Simulation summary

| Crystal | Space group | System | Theory | Remark | E_form [eV] |
|---|---|---|---|---|---|
| Si₂P₂O | Cmc2₁ | neutral P vacancy (VP), relative to the pure elements, supercell of 30 atoms | MACE-MPA-0 (machine-learned potential) | - | 2.07 |
| GeSi₂N₄ | P2₁/m | neutral Si-on-Ge antisite defect (SiGe), relative to the pure elements, supercell of 28 atoms | PBE | doubtful: it includes the strain energy of another functional's geometry | -2.64 |
| SnGe₃ | Fmm2 | neutral Ge vacancy (VGe) (next to 3 Ge and 1 Sn), supercell size: 32 atoms, chemical potential limit: Sn-rich | r2SCAN | doubtful: a label or description may not fit the structure that was computed | 1.93 |
| potassium tetrachloroaurate | P2₁/c | neutral interstitial Au (Auᵢ), relative to the pure elements, supercell of 24 atoms | PBEsol+D3(BJ) | doubtful: it includes the strain energy of another functional's geometry | 1.01 |
| cubic strontium titanate | Pm3̄m | neutral Ti-on-Sr antisite defect (TiSr), relative to the pure elements, supercell of 35 atoms | LDA | doubtful: the cell's symmetry or starting geometry may have kept it from a lower structure | 5.43 |
| Ti3InN4 | Pm-3m | neutral N vacancy (next to 2 In and 4 Ti), 32-atom cell, from the pure elements | PBEsol | - | 1.25 |
| GaAlNP | P3m1 | neutral Ga vacancy (VGa), relative to the pure elements, supercell of 36 atoms | PET-OMat-S (machine-learned potential) | - | 3.24 |
| InAlAsP | Pmm2 | neutral In vacancy (VIn), relative to the pure elements, supercell of 32 atoms | r2SCAN | doubtful: it includes the strain energy of another functional's geometry | 4.20 |
| LiMgH3 | R3c | neutral Li-on-Mg antisite, 70-atom cell, from the pure elements | PBEsol | doubtful: it includes the strain energy of another functional's geometry | 2.23 |
| lithium chloride | Immm | neutral interstitial Cl (Clᵢ), +1.5% biaxial (110) strain, 54-atom supercell, Cl-rich conditions | PBE | doubtful: it includes the strain energy of another functional's geometry | 2.78 |
| antiperovskite Sc3AlC | Pm-3m | neutral Al-on-C antisite, 40-atom cell, from the pure elements | PBE | - | 6.19 |
| AlBN₂ | Pmc2₁ | neutral interstitial H atom (Hᵢ), relative to the pure elements, supercell of 64 atoms | r2SCAN | - | 3.35 |
| Cr2S3 | R-3 | neutral Cr vacancy (site 3 of 3), 30-atom cell, Cr-rich | SCAN | doubtful: it includes the strain energy of another functional's geometry | 5.07 |
| NbPBr | P6̄m2 | neutral P-on-Nb antisite defect (PNb) (next to 6 P), 24-atom supercell at -0.75% equibiaxial strain parallel to (0001), pure elements as reservoirs | PBE+D3(BJ) | - | 1.98 |
| HfZrC₂ | P4/mmm | neutral Zr vacancy (VZr), relative to the pure elements, supercell of 32 atoms | PBEsol | - | 9.37 |
| Hf₃TaSi₈ | C222 | neutral Si vacancy (VSi) (next to 4 Hf, 9 Si and 1 Ta), relative to the pure elements, supercell of 24 atoms | MACE-MPA-0 (machine-learned potential) | - | 1.71 |
| WGeSi | I4mm | neutral Si-on-Ge antisite defect (SiGe), relative to the pure elements, supercell of 27 atoms | r2SCAN | doubtful: it includes the strain energy of another functional's geometry | -0.60 |
| cubic BAs | F-43m | neutral As interstitial, 54-atom cell, As-rich | PBE+D3(BJ) | doubtful: it includes the strain energy of another functional's geometry | 7.92 |
| YCoGa₅ | P4/mmm | neutral Y vacancy (VY), relative to the pure elements, supercell of 28 atoms | PBE | - | 2.79 |
| Hf₂TiSe₆ | P3̄m1 | neutral Se vacancy (VSe) (site 2 of 3), relative to the pure elements, supercell of 36 atoms | PBE+D3(BJ) | - | 2.75 |
| half-Heusler ScPtSb | F-43m | neutral Sc-on-Sb antisite, 24-atom cell, from the pure elements | PBEsol | - | 1.83 |
| IrPt | R3̄m | neutral Ir vacancy (VIr), supercell size: 32 atoms, chemical potential limit: Pt-rich | MACE-MPA-0 (machine-learned potential) | - | 1.36 |
| SiC₇ | P4̄2m | neutral interstitial H atom (Hᵢ), +0.8% biaxial (001) strain, 32-atom supercell, C-rich conditions | PBE | - | 2.56 |
| Hf₂TiCN₂ | P3̄m1 | neutral Ti vacancy (VTi), relative to the pure elements, supercell of 24 atoms | PBEsol | - | 3.89 |
| InGa3AlAs5 | Cm | neutral Al-on-Ga antisite (site 2 of 3), 30-atom cell, from the pure elements | PBEsol+D3(BJ) | doubtful: it includes the strain energy of another functional's geometry | -0.17 |
| HfTi₂VO₈ | P2/m | neutral O vacancy (Vac_{O}) (next to 2 Ti and 1 V), relative to the pure elements, supercell of 24 atoms | WC | doubtful: it includes the strain energy of another functional's geometry | 4.77 |
| lithium tin trichloride | R3c | neutral interstitial Li (Liᵢ), relative to the pure elements, supercell of 30 atoms | PET-OMat-S (machine-learned potential) | - | -0.65 |
| CaCd₂Sb₂ | P3̄m1 | neutral Cd vacancy (VCd), relative to the pure elements, supercell of 30 atoms | PBE+D3(BJ) | doubtful: it includes the strain energy of another functional's geometry | 1.15 |
| Sn₂GeSi | P3m1 | neutral Ge vacancy (VGe) (next to 4 Si), relative to the pure elements, supercell of 32 atoms | PBEsol+D3(BJ) | doubtful: it includes the strain energy of another functional's geometry | 1.63 |
| ZrTiSi2 | Pmc21 | neutral Ti-on-Zr antisite, 32-atom cell, from the pure elements | MACE-MPA-0 (machine-learned potential) | - | 0.40 |
| GaAlAs₂ | C222 | neutral interstitial Cu atom (Cuᵢ), relative to the pure elements, supercell of 24 atoms | PBEsol+D3(BJ) | doubtful: it includes the strain energy of another functional's geometry | 1.49 |
| InAlN₂ | I4̄2d | neutral In vacancy (VIn), relative to the pure elements, supercell of 32 atoms | PBEsol | - | 5.74 |